Computed values

crystal; space group; system; method; remark; result
D022 tantalum trialuminide; I4/mmm; -; r2SCAN; -; "electronic DOS in a window of about ±0.2 eV centered on the Fermi energy 0.127 states/eV per atom; direction-averaged Drude plasma frequency 1.903 eV; basal-plane Drude plasma energy ħω_p 1.857 eV; bulk resistivity × MFP, directional mean 56.25 10⁻¹⁶ Ω m²; ab-plane ρ × λ 63.87 10⁻¹⁶ Ω m²; ρ_0λ along c 45.41 10⁻¹⁶ Ω m²"
rhombohedral ordered Zr0.5Ti0.5Ge; R-3m; -; PBEsol; -; "electronic DOS in a window of about ±0.2 eV centered on the Fermi energy 0.267 states/eV per atom; Fermi velocity averaged over the Fermi surface 4.008 10⁵ m/s; direction-averaged Drude plasma frequency 2.278 eV; basal-plane Drude plasma energy ħω_p 2.090 eV; c-axis Drude plasma frequency 2.614 eV; bulk resistivity × MFP, directional mean 38.99 10⁻¹⁶ Ω m²"
rhombohedral AgPt; R-3m; constrained to the PtCu lattice; PBEsol; -; "electronic DOS in a window of about ±0.2 eV centered on the Fermi energy 0.369 states/eV per atom; Fermi velocity averaged over the Fermi surface 8.538 10⁵ m/s"
beta-SrSi2; I41/amd; -; PBEsol; -; "electronic DOS in a window of about ±0.2 eV centered on the Fermi energy 0.273 states/eV per atom; G_H 41.29 GPa; Hill Young's modulus E_H 100.5 GPa; C11 87.22 GPa; C12 41.63 GPa; C13 30.11 GPa"
cubic LaPb3; Pm-3m; at a pressure of 8 GPa; PBEsol; -; "electronic DOS in a window of about ±0.2 eV centered on the Fermi energy 0.621 states/eV per atom; G_H 38.11 GPa; Hill Young's modulus E_H 100.3 GPa; C11 122.6 GPa; C12 74.81 GPa; C44 52.10 GPa"
fluorite-type AuIn2; -; -; PBEsol; -; "electronic DOS in a window of about ±0.2 eV centered on the Fermi energy 0.342 states/eV per atom; Fermi velocity averaged over the Fermi surface 11.59 10⁵ m/s; direction-averaged Drude plasma frequency 7.340 eV; bulk resistivity × MFP, directional mean 11.30 10⁻¹⁶ Ω m²"
HfRhCoAl; P4mm; on the lattice of TiRhCoAl; WC; -; "electronic DOS in a window of about ±0.2 eV centered on the Fermi energy 0.529 states/eV per atom; Fermi velocity averaged over the Fermi surface 3.503 10⁵ m/s"
body-centered cubic tungsten; -; -; r2SCAN; -; "electronic DOS in a window of about ±0.2 eV centered on the Fermi energy 0.390 states/eV per atom; Fermi velocity averaged over the Fermi surface 8.568 10⁵ m/s"
CsCl-type AlIr; -; at a pressure of 2.5 GPa; LDA; doubtful; electronic DOS in a window of about ±0.2 eV centered on the Fermi energy 0.269 states/eV per atom
cubic GaTi; Pm-3m; -; PBE; -; "electronic DOS in a window of about ±0.2 eV centered on the Fermi energy 1.324 states/eV per atom; Fermi velocity averaged over the Fermi surface 2.632 10⁵ m/s"
β-Sn; I41/amd; at 4.5 GPa; PBE+SOC; -; "electronic DOS in a window of about ±0.2 eV centered on the Fermi energy 0.422 states/eV per atom; Fermi velocity averaged over the Fermi surface 13.31 10⁵ m/s"
HfTi2C3; P-3m1; -; AM05; -; electronic DOS in a window of about ±0.2 eV centered on the Fermi energy 0.149 states/eV per atom
tetragonal AgRu2Ti; I-4m2; -; PBEsol; -; "electronic DOS in a window of about ±0.2 eV centered on the Fermi energy 1.012 states/eV per atom; Fermi velocity averaged over the Fermi surface 2.586 10⁵ m/s; G_H 91.55 GPa; Hill Young's modulus E_H 241.9 GPa; C11 283.6 GPa; C12 211.6 GPa"
NaTl-type InNa; -; +1.2% (001) biaxial strain; PBEsol; -; "electronic DOS in a window of about ±0.2 eV centered on the Fermi energy 0.236 states/eV per atom; Fermi velocity averaged over the Fermi surface 7.478 10⁵ m/s; direction-averaged Drude plasma frequency 3.697 eV; basal-plane Drude plasma energy ħω_p 3.770 eV; c-axis Drude plasma frequency 3.546 eV; bulk resistivity × MFP, directional mean 29.40 10⁻¹⁶ Ω m²"
cubic CoB (cobalt monoboride); Pm-3m; -; RPBE; -; "electronic DOS in a window of about ±0.2 eV centered on the Fermi energy 0.452 states/eV per atom; Fermi velocity averaged over the Fermi surface 2.780 10⁵ m/s; direction-averaged Drude plasma frequency 4.949 eV; bulk resistivity × MFP, directional mean 11.39 10⁻¹⁶ Ω m²"
β1-Cu3Al; Fm-3m; at 5 GPa; LDA (VWN); -; "electronic DOS in a window of about ±0.2 eV centered on the Fermi energy 0.263 states/eV per atom; Fermi velocity averaged over the Fermi surface 11.85 10⁵ m/s"
cubic CdCsH3; Pm-3m; -; PBEsol; -; "electronic DOS in a window of about ±0.2 eV centered on the Fermi energy 0.081 states/eV per atom; G_H 27.00 GPa; Hill Young's modulus E_H 66.19 GPa; C11 62.67 GPa; C12 29.00 GPa; C44 37.06 GPa"
L21 AlNi2Zr; -; constrained to the ZrNi2Ga lattice; LDA; -; "electronic DOS in a window of about ±0.2 eV centered on the Fermi energy 0.777 states/eV per atom; Fermi velocity averaged over the Fermi surface 3.414 10⁵ m/s; largest on-site spin moment 0.000 μB"
hcp Cd; P63/mmc; at 1 GPa; PBEsol+D3(BJ); -; "electronic DOS in a window of about ±0.2 eV centered on the Fermi energy 0.213 states/eV per atom; Fermi velocity averaged over the Fermi surface 14.08 10⁵ m/s"
cubic AgScSn; F-43m; -; WC; -; electronic DOS in a window of about ±0.2 eV centered on the Fermi energy 0.149 states/eV per atom
LaAgSb2; P4/nmm; at 4 GPa; LDA; doubtful; electronic DOS in a window of about ±0.2 eV centered on the Fermi energy 0.263 states/eV per atom
cubic In3La; Pm-3m; +4.5% [110] uniaxial strain; PBE+D3(BJ); -; "electronic DOS in a window of about ±0.2 eV centered on the Fermi energy 0.522 states/eV per atom; stress along the uniaxial loading direction (positive for tension) 2.987 GPa"
γ-titanium aluminide; -; at a pressure of 4 GPa; r2SCAN; -; "electronic DOS in a window of about ±0.2 eV centered on the Fermi energy 0.778 states/eV per atom; Fermi velocity averaged over the Fermi surface 4.192 10⁵ m/s"
cubic Ta (tantalum); Im-3m; at a pressure of 4 GPa; WC; -; "electronic DOS in a window of about ±0.2 eV centered on the Fermi energy 1.286 states/eV per atom; Fermi velocity averaged over the Fermi surface 6.255 10⁵ m/s"